Formula; Space group; Theory; Result
PuSr₂KO₅; #71; r2SCAN+U; "quadrupole coupling size (Sr) 45.1 MHz; highest NQR line (Sr) 7.33 MHz"
InAu₁₄Cu; #38; r2SCAN; "nearest neighbours (Cu–Au) 2.84 Å; nearest neighbours (Au–Au) 2.86 Å; nearest neighbours (Au–In) 2.86 Å"
Ga₂Co₂La₇; #65; r2SCAN; states at the Fermi level 0.84 per eV per atom
InMgYLa; #216; r2SCAN; bulk modulus 49 GPa
Cs2PaPu2Se6; C2/m; r2SCAN+rVV10; largest spin moment within a sphere 4.83 μB
Al₉Rh₂La; #191; r2SCAN; "interband ε2 (0.5 eV) 44; interband ε2 (0.75 eV) 23; interband ε2 (1 eV) 23; interband ε2 (1.25 eV) 28; interband ε2 (1.5 eV) 40; interband ε2 (2 eV) 36"
AlZn₂Pt₂PdHf₃; #38; r2SCAN; "quadrupole coupling size (Zn) 6.77 MHz; highest NQR line (Zn) 1.81 MHz; field gradient Vzz (Al) 0.66 ×10²¹ V/m²; field gradient's asymmetry (Al) 0.94; quadrupole coupling size (Al) 2.34 MHz; highest NQR line (Al) 0.626 MHz"
Bi₃Ni₃VMg₂; #9; r2SCAN shifted to the HSE06 gap; "refractive index at long wavelengths 7.00; electronic permittivity 49.0; refractive index at 589 nm 3.28; birefringence at long wavelengths 0.070; birefringence at 589 nm 0.348; onset of direct absorption at 1 per μm 0.30 eV"